When BeGeN2 [Pmc2_1, #26] is calculated with r2SCAN+rVV10, the lattice thermal conductivity in its best direction at 300 K by the Boltzmann equation in r2SCAN is 134.73 W/(m K).
When Zr2La2O5S2 [I4/mmm, #139] (temperature: 300) is calculated with r²SCAN, the lattice thermal conductivity in its best direction at 300 K by the Boltzmann equation in r2SCAN is 9.45 W/(m K), the mean lattice thermal conductivity with one isotope of each element at 300 K by the Boltzmann equation in r2SCAN is 7.70 W/(m K), the share of the heat-carrying phonons' scattering that is by four-phonon collisions at 300 K by the Boltzmann equation in r2SCAN is 5.0 %, the free path beyond which half of the heat is carried at 300 K by the Boltzmann equation in r2SCAN is 56.6 nm, the lattice thermal conductivity along a at 300 K by the Boltzmann equation in r2SCAN is 9.45 W/(m K) and the lattice thermal conductivity along b at 300 K by the Boltzmann equation in r2SCAN is 9.45 W/(m K).